* As4In4MgSe4Zn3 [R3m]: r2SCAN meta-GGA cell volume per atom 26.3 Å^3/atom
* AuTeH [P-1], I substituting for Te, 1 in 12: HSE06+D3(BJ) mean density of states in a window of roughly ±0.4 eV centred on EF 0.108 states/eV per atom